First-principles data

With PET-OMat-S+D3(BJ) (machine-learned potential), we obtain for Si substituting for Ga (site 4 of 4) in Ga2SeS (P3m1) (1 in 16) an energy of substitution of 1.1 eV.